Computed values

compound & system & method & remark & ¹⁷O C_Q [MHz] \\
\hline
low-density non-crystalline InGaZnO4 (mass density 5.24 g/cm³) & O atom (bonded to 1 Ga and 2 Zn at 1.83 to 1.97 Å), pristine, quenched model 6 & r2SCAN with semicore states & such values missed their lab check; a learned potential made the glass & 5.19 \\